DFT results

Formula  Space group  Case  Method  Remark  Result
monoclinic HfO₂  P2₁/c, No. 14  vanadium replacing hafnium, charge 0, spin 1/2, about C1 symmetry, nucleus: O with 1 V at 1.88 Å and 2 Hf at 2.10 to 2.17 Å, 1.88 Å from the atom with the most spin  hybrid DFT (HSE06)  -  isotropic part of the ¹⁷O hyperfine tensor 6.14 MHz; uniaxial hyperfine constant b of the oxygen-17 nucleus (A∥ = a + 2b) -4.84 MHz; ¹⁷O quadrupolar coupling constant C_Q -2.90 MHz; electric field gradient asymmetry parameter 0.44; atomic spin population (Voronoi partitioning) -0.007 electrons; local s-channel spin population (PAW-sphere projection) -0.001 electrons
α-quartz SiO₂  P3₂21, No. 154  defect pair of tin replacing silicon and an interstitial copper atom, charge +2, spin 1/2, about C1 symmetry, nucleus: O with 2 Si at 1.68 Å and 1 Cu at 1.91 Å, 1.91 Å from the atom with the most spin  PBEsol on HSE06 geometries  -  isotropic part of the ¹⁷O hyperfine tensor -25.2 MHz; uniaxial hyperfine constant b of the oxygen-17 nucleus (A∥ = a + 2b) -12.2 MHz; ¹⁷O quadrupolar coupling constant C_Q 5.38 MHz; atomic spin population (Voronoi partitioning) 0.068 electrons
rock-salt MgO  -  defect pair of sodium replacing magnesium and an oxygen-site vacancy, charge 0, spin 1/2, about C4v symmetry, nucleus: O with 6 Mg at 2.09 to 2.14 Å, 3.67 Å from the atom with the most spin, mean of 4 alike  r²SCAN on HSE06 geometries  in a test radical the isotropic part was over 25% off the all-electron value  isotropic part of the ¹⁷O hyperfine tensor -16.8 MHz; uniaxial hyperfine constant b of the oxygen-17 nucleus (A∥ = a + 2b) -3.31 MHz
monoclinic ZrO₂  -  iridium replacing zirconium, charge +1, spin 1, about C1 symmetry, nucleus: O with 1 Ir at 1.98 Å and 3 Zr at 2.22 to 2.39 Å, 1.98 Å from the atom with the most spin  r²SCAN on HSE06 geometries  the ground state is unsure; in a test radical the isotropic part was over 25% off the all-electron value  isotropic part of the ¹⁷O hyperfine tensor -11.4 MHz; uniaxial hyperfine constant b of the oxygen-17 nucleus (A∥ = a + 2b) 6.38 MHz
wurtzite ZnO  -  defect pair of nitrogen replacing oxygen and sulfur replacing oxygen, charge 0, spin 1/2, about Cs symmetry, nucleus: O with 4 Zn at 1.96 to 1.98 Å, 6.26 Å from the atom with the most spin, mean of 2 alike  DD-PBE0 on HSE06 geometries  -  isotropic part of the ¹⁷O hyperfine tensor -2.08 MHz; uniaxial hyperfine constant b of the oxygen-17 nucleus (A∥ = a + 2b) -1.19 MHz; ¹⁷O quadrupolar coupling constant C_Q -0.72 MHz; atomic spin population (Voronoi partitioning) 0.007 electrons
cubic Y₂O₃  -  defect pair of germanium replacing yttrium and nitrogen replacing oxygen, charge +1, spin 1/2, on the Y site with 6 O at a mean 2.28 Å, about C1 symmetry, nucleus: O with 4 Y at 2.22 to 2.36 Å, 3.16 Å from the atom with the most spin  DD-PBE0 on HSE06 geometries  -  isotropic part of the ¹⁷O hyperfine tensor -5.42 MHz; uniaxial hyperfine constant b of the oxygen-17 nucleus (A∥ = a + 2b) -3.04 MHz; ¹⁷O quadrupolar coupling constant C_Q 0.88 MHz; atomic spin population (Voronoi partitioning) 0.017 electrons
beta-Ga₂O₃  C2/m, No. 12  defect pair of lithium replacing gallium and an oxygen-site vacancy, charge +2, spin 1, on the Ga site with 4 O at a mean 1.84 Å and the O site with 3 Ga at a mean 1.91 Å, about Cs symmetry, nucleus: O with 1 Li at 1.84 Å and 2 Ga at 1.89 to 2.02 Å, with the most spin, mean of 2 alike  PBEsol on HSE06 geometries  -  isotropic part of the ¹⁷O hyperfine tensor -14.9 MHz; uniaxial hyperfine constant b of the oxygen-17 nucleus (A∥ = a + 2b) -46.0 MHz; ¹⁷O quadrupolar coupling constant C_Q -7.52 MHz; atomic spin population (Voronoi partitioning) 0.605 electrons
ordered Hf₀.₅Zr₀.₅O₂  Pc, No. 7  defect pair of strontium replacing hafnium and titanium replacing hafnium, polar orthorhombic phase, Hf and Zr in alternate (001) planes, charge -1, spin 1/2, about C1 symmetry, nucleus: O with 1 O at 2.07 Å, 2 Zr at 2.15 to 2.40 Å and 2 Hf at 2.16 to 2.27 Å, 2.07 Å from the atom with the most spin  hybrid DFT (HSE06)  this charge is never the stable one  isotropic part of the ¹⁷O hyperfine tensor -79.3 MHz; uniaxial hyperfine constant b of the oxygen-17 nucleus (A∥ = a + 2b) -60.0 MHz; ¹⁷O quadrupolar coupling constant C_Q -5.63 MHz; electric field gradient asymmetry parameter 0.18; atomic spin population (Voronoi partitioning) 0.363 electrons; local s-channel spin population (PAW-sphere projection) 0.012 electrons
rutile GeO₂  -  iron replacing germanium, charge +1, spin 3/2, about D2h symmetry, nucleus: O with 3 Ge at 1.87 to 1.90 Å, 3.44 Å from the atom with the most spin, mean of 4 alike  hybrid DFT (HSE06)  -  isotropic part of the ¹⁷O hyperfine tensor -1.70 MHz; uniaxial hyperfine constant b of the oxygen-17 nucleus (A∥ = a + 2b) -0.56 MHz; ¹⁷O quadrupolar coupling constant C_Q 8.06 MHz; electric field gradient asymmetry parameter 0.14; atomic spin population (Voronoi partitioning) 0.008 electrons; local s-channel spin population (PAW-sphere projection) 0.001 electrons
θ-Al2O3  C2/m  Ga on Al's site next to N on O's site, charge 0, spin 1/2, on the Al site with 4 O at a mean 1.77 Å and the O site with 3 Al at a mean 1.79 Å, about C1 symmetry, nucleus: O with 3 Al at 1.76 to 1.88 Å, 2.9 Å from the atom with the most spin  r²SCAN on HSE06 geometries  in a test radical the isotropic part was over 25% off the all-electron value  isotropic part of the ¹⁷O hyperfine tensor -4.99 MHz; uniaxial hyperfine constant b of the oxygen-17 nucleus (A∥ = a + 2b) -4.35 MHz
bixbyite In₂O₃  -  bromine replacing oxygen, charge +2, spin 1/2, about C1 symmetry, nucleus: O with 4 In at 2.12 to 2.25 Å, 2.69 Å from the atom with the most spin  r²SCAN on HSE06 geometries  in a test radical the isotropic part was over 25% off the all-electron value  isotropic part of the ¹⁷O hyperfine tensor -9.75 MHz; uniaxial hyperfine constant b of the oxygen-17 nucleus (A∥ = a + 2b) -11.9 MHz
HfSiO₄  I4₁/amd, No. 141  defect pair of titanium replacing hafnium and yttrium replacing hafnium, charge 0, spin 1/2, about C1 symmetry, nucleus: O with 1 Si at 1.67 Å, 1 Ti at 2.04 Å and 1 Hf at 2.69 Å, 2.21 Å from the atom with the most spin  r²SCAN on HSE06 geometries  in a test radical the isotropic part was over 25% off the all-electron value  isotropic part of the ¹⁷O hyperfine tensor -79.0 MHz; uniaxial hyperfine constant b of the oxygen-17 nucleus (A∥ = a + 2b) -64.7 MHz
hexagonal La₂O₃  P3̄m1, No. 164  defect pair of nitrogen replacing oxygen and nitrogen replacing oxygen, charge +2, spin 1, on the O site with 6 La at a mean 2.73 Å and the O site with 4 La at a mean 2.39 Å, about Cs symmetry, nucleus: O with 4 La at 2.36 to 2.42 Å, 3.15 Å from the atom with the most spin, mean of 2 alike  DD-PBE0 on HSE06 geometries  -  isotropic part of the ¹⁷O hyperfine tensor -1.33 MHz; uniaxial hyperfine constant b of the oxygen-17 nucleus (A∥ = a + 2b) -0.77 MHz; atomic spin population (Voronoi partitioning) 0.014 electrons
rutile TiO2  P42/mnm  Pd on Ti's site, charge -2, spin 1, about D2h symmetry, nucleus: O with 3 Ti at 1.95 to 1.96 Å, 4.55 Å from the atom with the most spin, mean of 2 alike  r²SCAN on HSE06 geometries  in a test radical the isotropic part was over 25% off the all-electron value  isotropic part of the ¹⁷O hyperfine tensor -1.08 MHz; uniaxial hyperfine constant b of the oxygen-17 nucleus (A∥ = a + 2b) -0.49 MHz